Formula & Symmetry & Functional & Result \\
\hline
Mg3FeO4 & Pm-3m & r2SCAN+U & density ρ 4.18 g/cm³; decomposition energy ΔEd (compound minus competing phases) 19 meV per atom \\
MnAu3Sn4 & P6_3mc, No. 186 & DFT (r2SCAN) & density ρ 10.04 g/cm³; decomposition energy ΔEd (compound minus competing phases) 22 meV per atom; atomisation energy per atom 3.46 eV per atom; density of states at the Fermi energy 0.29 per eV per atom \\
Mo3CoPt2 & Pmma, No. 51 & DFT-PBEsol & density ρ 14.43 g/cm³; decomposition energy ΔEd (compound minus competing phases) 21 meV per atom; density of states at the Fermi energy 0.60 per eV per atom \\
La4Ni3Os & Pmm2, No. 25 & DFT (r2SCAN) & density ρ 8.28 g/cm³; decomposition energy ΔEd (compound minus competing phases) 53 meV per atom; atomisation energy per atom 4.91 eV per atom; density of states at the Fermi energy 0.78 per eV per atom \\
Tc3Co & R-3m, No. 166 & DFT (r2SCAN) & density ρ 11.12 g/cm³; decomposition energy ΔEd (compound minus competing phases) 27 meV per atom; atomisation energy per atom 5.85 eV per atom; density of states at the Fermi energy 0.91 per eV per atom \\
Ag23InBAs7S32 & P1 & r2SCANh & density ρ 4.86 g/cm³; decomposition energy ΔEd (compound minus competing phases) 19 meV per atom \\
ZrPH & P4/nmm, No. 129 & DFT (r2SCAN) & density ρ 5.28 g/cm³; decomposition energy ΔEd (compound minus competing phases) 233 meV per atom; atomisation energy per atom 4.73 eV per atom; density of states at the Fermi energy 0.23 per eV per atom \\
CsHf2Te4 & P2/m, No. 10 & r2SCAN+rVV10 & density ρ 6.32 g/cm³; decomposition energy ΔEd (compound minus competing phases) -7 meV per atom; atomisation energy per atom 4.52 eV per atom; density of states at the Fermi energy 0.37 per eV per atom \\
RbLiSi10O21 & P2/c, No. 13 & r2SCAN+rVV10 & density ρ 2.71 g/cm³; atomisation energy per atom 6.30 eV per atom \\
HoGaPO & P63/mmc & DFT (r2SCAN) & density ρ 6.69 g/cm³; decomposition energy ΔEd (compound minus competing phases) -4 meV per atom \\
In2CrMo5S6 & Pm & r2SCAN+rVV10 & density ρ 5.75 g/cm³; atomisation energy per atom 4.68 eV per atom \\
Mn3Fe9Si4 & Amm2, No. 38 & DFT (r2SCAN) & density ρ 6.89 g/cm³; decomposition energy ΔEd (compound minus competing phases) 92 meV per atom; atomisation energy per atom 4.56 eV per atom; density of states at the Fermi energy 0.63 per eV per atom \\